DFT results

Task: estimate the r²SCAN result for an orthorhombic CoZrSi(0 0 1) slab (space group Pnma) (film 17.6 angstroms in thickness).
Answer: mean distance to the closest neighbouring atom 2.433 Å, distance between the top and bottom atomic planes of the slab 16.45 Å and minimum atomic pair distance r_min 2.241 Å

Task: estimate the r²SCAN result for the (110) surface of Ti3Co5Al2 (space group P4/mmm) (8.2 Å film) (remark: doubtful).
Answer: mean distance to the closest neighbouring atom 2.455 Å, distance between the top and bottom atomic planes of the slab 6.385 Å and minimum atomic pair distance r_min 2.358 Å